DFT results

Q: What does r2SCAN+rVV10 give for the reaction O-InEt2* + H2O → O-InEt(OH)* + C2H6 (co-reactant's ligand exchange; following O-H* + InEt3 → O-InEt2* + C2H6; the grafted In is bonded to one O and one OH of the surface) on α-cristobalite SiO2(101) with 4.9 single silanols per nm² (1.63 nm² cell)?
A: The zero-point energy correction to the activation barrier from the adsorbed state is -0.12 eV, the zero-point energy of the transition state relative to that of the isolated reactants is -0.03 eV and the ZPE correction to the reaction energy from separated reactants to separated products is 0.05 eV.